DFT results

1. trigonal Hf1 O1 Zr1 (No. 156): MACE-MPA-0 (machine-learned potential) polycrystalline shear modulus in the Voigt-Reuss-Hill approximation 71.28 GPa, isotropic Young's modulus in the Voigt–Reuss–Hill (VRH) scheme 188.6 GPa, elastic constant C11 287.2 GPa, elastic constant C12 135.1 GPa, elastic constant C13 127.1 GPa, elastic constant C33 248.8 GPa